DFT results

crystal & space group & functional & net magnetic moment [μB per atom] \\
\hline
H-LaBO3 & P21/m & r²SCAN & 0.00 \\
Ta2V3B6 & Cmmm & r²SCAN & 0.00 \\
HgBeTe2 & I-42d & r²SCAN & 0.00 \\
sodium vanadium oxide Na3VO4 & Pmn21 & r²SCAN & 0.00 \\
LiCa6Ni2 intermetallic & Immm & r²SCAN & 0.00 \\
cadmium zinc sulfide Cd4ZnS5 & R3m & r2SCAN+rVV10 & 0.00 \\
rubidium telluride Rb2Te5 & C2/m & r2SCAN+rVV10 & 0.00 \\
kotoite (Mg3(BO3)2) & - & r2SCAN+rVV10 & 0.00 \\